Simulation summary

hexagonal lanthanum oxide in P-3m1, Mn incorporated on the La sublattice, charge -1, spin 5/2, about C3v symmetry, nucleus: La with 7 O at 2.39 to 2.73 Å, 5.83 Å from the atom with the most spin, mean of 3 alike; PBEsol on HSE06 geometries (remark: hardly checked against measurements for such a metal; the isotropic part lacks core polarization); isotropic hyperfine constant a_iso of ¹³⁹La: 0.56 MHz; lanthanum-139 axial hyperfine parameter b (with A∥ = a + 2b): 0.14 MHz